First-principles data

Compound & Space group & System & Theory & Remark & Result & measured \\
\hline
ZnCo2Y (11-20) & R3m & 4.0 Å slab & HSE06 & - & theoretical band gap 0.00 eV & - \\
MoV2TiO10 & P4 & neutral O vacancy defect (next to 1 Mo), periodic cell with 28 atoms & HSE06 & doubtful: differences from other cells or methods may come from unequal k-meshes, smearings or other settings & largest spin moment on one atom 1.017 μB & - \\
zinc-blende GaAs & F-43m & - & r2SCAN & - & lattice constant a 5.666 Å & a = 5.65 Å (300 K) \\
RbAlO2 & I-42d & (110) surface, 4.0 Å film & r²SCAN+D3(BJ)-ATM & - & electron affinity 1.59 eV & - \\
Ni2PtPdFe4Mn4 & Cm & - & PBEsol & doubtful & density 10.41 g/cm³; mean distance to the nearest neighbour 2.455 Å; lattice constant a 7.148 Å; lattice constant b 7.146 Å; lattice constant c 5.672 Å; β of the conventional cell 108.4 ° & - \\
half-Heusler IrZrAs (110) & - & 17.2 Å slab & PBEsol & - & theoretical band gap 0.00 eV & - \\
Ag3Br2Cl2 & P-1 & - & vdW-DF2 & - & elastic Debye temperature 120.2 K & - \\
TaNiO4 (110) & I4_1md & 11.6 Å slab & HISS & - & theoretical band gap 2.56 eV & - \\
Co5Fe4Zr2Hf & P1 & - & PET-OMat-S (machine-learned potential) & - & bulk modulus 126 GPa & - \\
Sc2SbBi (010) & Pbcm & 3.6 Å slab & PET-OMat-S (machine-learned potential) & - & surface energy 0.64 J/m2 & - \\
Cu7Ir & Fm-3m & neutral Cu-on-Ir antisite, 32-atom supercell, Cu-rich conditions & PBEsol & - & formation energy 0.06 eV & - \\
InSbO3 & - & Hg substituting for In in a sheet, 1 in 6 & r2SCAN & - & net spin moment of the cell 1 μB; largest spin moment on one atom 0.070 μB & - \\